Simulation summary

Cd$_{3}$PbSe$_{2}$Te$_{2}$ [Pm]; DFT-PBE (remark: doubtful); directional harmonic mean hole mass ⟨1/m$_{h}$*⟩⁻¹: 1.416 m0
Ga5AlN5P [P3m1], at 16 GPa; DFT-PBEsol; lattice constant a: 3.164 Å; c lattice constant: 15.81 Å; ρ: 5.773 g cm⁻³; mean nearest-neighbor separation: 1.921 Å; shortest P–X distance (X in the first shell): 2.168 Å; distance from P to its farthest first-shell neighbor: 2.265 Å
TiZr$_{3}$Hf$_{2}$N$_{6}$ [Cm], +1% biaxial strain parallel to (001); DFT-PBEsol; lattice constant a: 10.63 Å; lattice constant b: 3.200 Å; c lattice constant: 8.968 Å; ρ: 9.225 g cm⁻³; mean nearest-neighbor separation: 2.215 Å; shortest N–X distance (X in the first shell): 2.184 Å
Ga$_{2}$InN$_{3}$ [P3m1]; DFT (LDA); volume per atom: 12 Å³/atom
TiNbRu2 [Pmma]; MACE-MPA-0 (machine-learned potential); volume per atom: 15 Å³/atom
ordered Cd$_{0.5}$Zn$_{0.5}$Te [P3m1], -1% biaxial strain parallel to (0001); DFT-PBE; lattice constant a: 4.451 Å; c lattice constant: 7.480 Å; ρ: 5.602 g cm⁻³; mean nearest-neighbor separation: 2.713 Å; shortest Cd–X distance (X in the first shell): 2.803 Å; distance from Cd to its farthest first-shell neighbor: 2.841 Å
TiSi$_{2}$O$_{6}$ [C222], -0.75% biaxial strain parallel to (001); rigid-ion Morse (force field); volume per atom: 15 Å³/atom
NaZnAs [P4/nmm], +0.75% biaxial strain in the (001) plane; DFT-r2SCAN; softest optical mode frequency at q = 0 (negative if unstable): 70.69 1/cm